formula & symmetry & case & functional & result \\
\hline
rhombohedral IrCo$_4$Pt$_2$ & R3m & - & PBEsol+DMFT & largest lasting moment of a d shell in the paramagnet 1.052 μB; largest instantaneous moment of a d shell 1.713 μB; mass enhancement of the quasiparticles 2.299 \\
orthorhombic Cr$_2$OTeI$_2$ & Pmmn & at a pressure of 1 GPa & DFT-PBEsol & density of states within about 0.4 eV of the Fermi level 0.804 states/eV per atom; spin polarisation near the Fermi level 34.91 %; largest spin moment on one atom 3.202 μB \\
tetragonal SiSeS & P4/mbm & - & DFT (LDA) & density of states within about 0.4 eV of the Fermi level 0.200 states/eV per atom \\
Al4InGaN2 & P-6m2 & - & MS0 & density of states within about 0.2 eV of the Fermi level 0.176 states/eV per atom \\